cubic LaAlO3 [Pm-3m] | r²SCAN (remark: doubtful: it includes the strain energy of another functional's geometry) | formation energy: -3.59 eV per atom [observed: La2Al2O6 (R-3c): formation enthalpy -3588 kJ/mol (298 K)]
ZrSeHI, sheet, two layers, parallel, Se over H | r²SCAN+D3(BJ) | binding energy of the two layers: 0.315 J/m²